Calculations on AlV₃Nb₂(101̄0) surface (space group P6₃/mmc) (film thickness 12.7 Å) with SG4 (remark: doubtful: it includes the strain energy of another functional's geometry) yield a specific surface energy of 2.9 J/m^2. With DFT (PBEsol), we obtain for a neutral vacancy on the Pt sublattice in Au₃PtY₄ (space group Pmm2) (32-atom supercell, referenced to the pure elements) a defect formation enthalpy ΔH_f of 2.7 eV. Calculations on Ga₃AlBa₂O₈ (space group P3) with DFT (PBEsol) yield an electron effective mass of 0.38 m₀. With HSEsol, we obtain for Ga₄NiCo₂Ir(101̄0) surface (space group R3̄m) (film thickness 3.6 Å) a magnetic moment of 0.5 μB per atom. With vdW-DF-C09, we obtain for a (010) film of GaIrYLa (thickness ≈ 10 Å, indices referred to the ordered cell, Sn substituted for the outermost Ga) a DOS near E_F (about ±0.2 eV) of 0.797 states/eV per atom. With r2SCAN meta-GGA, we obtain for a (001) slab of dicobalt germanide (Co₂Ge) (space group P4/nmm) (film thickness 11.7 Å) a nearest-neighbor distance averaged over all atoms of 2.421 Å, a z_max − z_min of the slab's atomic positions of 9.399 Å and a closest atom–atom distance of 2.351 Å. With r2SCAN+D3(BJ), we obtain for a sheet of PtSn₄S₅Se₅ (space group Cm) (layer count 2) (remark: doubtful) an electron effective mass of 0.44 m₀. Calculations on Cu₄MnS₅(100) surface (space group I4̄) (film thickness 12.1 Å) with vdW-DF2 yield an E_vac − E_F of 5.7 eV.